cyclo[CH(O)CHCHCHCHCH]_ads → cyclo[CCHCH(O)CHCHCH]_ads + H_ads at the iridium (211) surface was studied in harmonic transition-state theory on r2SCAN+rVV10//rev-vdW-DF2 (remark: the same calculation in rev-vdW-DF2 missed its lab check on barriers), where its log₁₀ of the forward rate constant k_f (s⁻¹) at 200 °C equals 5.7, its log₁₀ of the forward rate constant k_f (s⁻¹) at 300 °C equals 7.0, its log₁₀ of the forward rate constant k_f (s⁻¹) at 400 °C equals 7.9 and its log10 of the reverse reaction rate per site in s⁻¹ at unit coverages and 300 °C equals 7.7. the elementary step CH2C(N)CHO* + * → CH2C(N)CO* + H* on Cu(111) was studied in harmonic transition-state theory on RPBE//rev-vdW-DF2, where its log₁₀ of the forward rate constant k_f (s⁻¹) at 200 °C equals -0.7, its log₁₀ of the forward rate constant k_f (s⁻¹) at 300 °C equals 1.7, its log₁₀ of the forward rate constant k_f (s⁻¹) at 400 °C equals 3.5 and its log10 of the reverse reaction rate per site in s⁻¹ at unit coverages and 300 °C equals 7.7. Within harmonic transition-state theory on RPBE//rev-vdW-DF2, the reaction MoO(C2H5)Cl2* + H* → MoOCl2* + C2H6* on the Mo(110) surface (remark: the saddle is only one stage's, and another may be higher; DFT didn't follow the whole path) is found to have a log10 of the forward rate constant in site⁻¹ s⁻¹ at 200 °C and unit coverages of -1.5, a log10 of the forward rate constant in site⁻¹ s⁻¹ at 300 °C and unit coverages of 1.0, a log10 of the forward rate constant in site⁻¹ s⁻¹ at 400 °C and unit coverages of 2.8 and a log10 of the reverse reaction rate per site in s⁻¹ at unit coverages and 300 °C of -0.4. the reaction Rh(C2H4)(Cp)* → Rh(C2H4)* + (Cp)* on Rh(111) was studied in harmonic transition-state theory on r2SCAN+rVV10//rev-vdW-DF2 (remark: the same calculation in rev-vdW-DF2 missed its lab check on barriers; DFT didn't follow the whole path; the slab's lower magnetic state isn't used), where its log₁₀ of the forward rate constant k_f (s⁻¹) at 200 °C equals 11.9, its log₁₀ of the forward rate constant k_f (s⁻¹) at 300 °C equals 12.1, its log₁₀ of the forward rate constant k_f (s⁻¹) at 400 °C equals 12.2 and its log10 of the reverse reaction rate per site in s⁻¹ at unit coverages and 300 °C equals 8.9. Within harmonic transition-state theory on rev-vdW-DF2, the reaction AlH(N(CH3)3)* → AlH* + N(CH3)3* on Al-terminated γ-TiAl(110) (remark: this method missed its lab check on barriers) is found to have a log₁₀ of the forward rate constant k_f (s⁻¹) at 200 °C of 9.8, a log₁₀ of the forward rate constant k_f (s⁻¹) at 300 °C of 10.4, a log₁₀ of the forward rate constant k_f (s⁻¹) at 400 °C of 10.9 and a log10 of the reverse reaction rate per site in s⁻¹ at unit coverages and 300 °C of 7.5. Within harmonic transition-state theory on r2SCAN+rVV10//rev-vdW-DF2, splitting of CHNH* into CH* + NH* on the mixed aluminum/cobalt-terminated CoAl(110) surface (remark: the same calculation in rev-vdW-DF2 missed its lab check on barriers; the slab's lower magnetic state isn't used) is found to have a log₁₀ of the forward rate constant k_f (s⁻¹) at 200 °C of 3.9, a log₁₀ of the forward rate constant k_f (s⁻¹) at 300 °C of 5.5, a log₁₀ of the forward rate constant k_f (s⁻¹) at 400 °C of 6.7 and a log10 of the reverse reaction rate per site in s⁻¹ at unit coverages and 300 °C of 2.1. Within harmonic transition-state theory on rev-vdW-DF2, the reaction SiCH3* + H* → CH4* + Si* on Si-terminated TiSi(210) (axes b < c < a) (remark: this method missed its lab check on barriers; a lower path, on which other bonds change too, may exist) is found to have a log10 of the forward rate constant in site⁻¹ s⁻¹ at 200 °C and unit coverages of -7.7, a log10 of the forward rate constant in site⁻¹ s⁻¹ at 300 °C and unit coverages of -3.8, a log10 of the forward rate constant in site⁻¹ s⁻¹ at 400 °C and unit coverages of -1.1 and a log10 of the reverse reaction rate per site in s⁻¹ at unit coverages and 300 °C of -5.9. scission of CH2CCHC(CH2)OH* into CH2CCHC(CH2)O* and H* on the (011) face of PtSi terminated by Si (axes b < a < c) was studied in harmonic transition-state theory on rev-vdW-DF2 (remark: this method missed its lab check on barriers; the barrier may be too low, as DFT didn't follow the whole path), where its log₁₀ of the forward rate constant k_f (s⁻¹) at 200 °C equals 7.8, its log₁₀ of the forward rate constant k_f (s⁻¹) at 300 °C equals 8.4, its log₁₀ of the forward rate constant k_f (s⁻¹) at 400 °C equals 8.8, its log10 of the reverse reaction rate per site in s⁻¹ at unit coverages and 300 °C equals 1.9 and its log10 of the reaction probability per incident gas molecule at 300 °C equals 0.0. Within harmonic transition-state theory on RPBE//rev-vdW-DF2, the elementary step CH3C(CH)CH3* → CH3C(C)CH3* + H* on β-Mo2N(001) (Mo/N termination) is found to have a log₁₀ of the forward rate constant k_f (s⁻¹) at 200 °C of 11.8, a log₁₀ of the forward rate constant k_f (s⁻¹) at 300 °C of 12.1, a log₁₀ of the forward rate constant k_f (s⁻¹) at 400 °C of 12.3 and a log10 of the reverse reaction rate per site in s⁻¹ at unit coverages and 300 °C of 5.9. the reaction CH3CH(CH3)NCHC* → CH3C(CH3)NCHC* + H* on Si-terminated NiSi2(111) was studied in harmonic transition-state theory on RPBE//rev-vdW-DF2, where its log₁₀ of the forward rate constant k_f (s⁻¹) at 200 °C equals -1.5, its log₁₀ of the forward rate constant k_f (s⁻¹) at 300 °C equals 1.0, its log₁₀ of the forward rate constant k_f (s⁻¹) at 400 °C equals 2.7 and its log10 of the reverse reaction rate per site in s⁻¹ at unit coverages and 300 °C equals 7.0. the dissociation of adsorbed cyclo[CH(SiH3)CHCHCHCH] into adsorbed Cp and SiH3 on the Ni-terminated (100) surface of δ-Ni2Si (lattice parameters b < a < c) was studied in harmonic transition-state theory on r2SCAN+rVV10//rev-vdW-DF2 (remark: the same calculation in rev-vdW-DF2 missed its lab check on barriers; it probably has a faster way to split), where its log₁₀ of the forward rate constant k_f (s⁻¹) at 200 °C equals 0.8, its log₁₀ of the forward rate constant k_f (s⁻¹) at 300 °C equals 3.2, its log₁₀ of the forward rate constant k_f (s⁻¹) at 400 °C equals 4.9, its log10 of the reverse reaction rate per site in s⁻¹ at unit coverages and 300 °C equals -1.4 and its log10 of the reaction probability per incident gas molecule at 300 °C equals 0.0. AlH2I(ads) → AlH2(ads) + I(ads) on Al-terminated Al3Ti(110) was studied in harmonic transition-state theory on r2SCAN+rVV10//rev-vdW-DF2 (remark: the same calculation in rev-vdW-DF2 missed its lab check on barriers), where its log₁₀ of the forward rate constant k_f (s⁻¹) at 200 °C equals 10.3, its log₁₀ of the forward rate constant k_f (s⁻¹) at 300 °C equals 10.7, its log₁₀ of the forward rate constant k_f (s⁻¹) at 400 °C equals 11.0, its log10 of the reverse reaction rate per site in s⁻¹ at unit coverages and 300 °C equals 11.8 and its log10 of the reaction probability per incident gas molecule at 300 °C equals 0.0.